At the r²SCAN level, rhombohedral SrCu$_2$Ag$_3$ (R3m) (remark: doubtful: the cell and its end members may not have kept one structure) shows an alloy formation enthalpy from the F-43m parent compounds SrAg$_5$ and SrCu$_5$ of 91.43 meV/atom.

According to HSE, rhombohedral SrCu$_4$Ag (R3m) (remark: doubtful) has an alloy formation enthalpy from the F-43m parent compounds SrAg$_5$ and SrCu$_5$ of 16.17 meV/atom.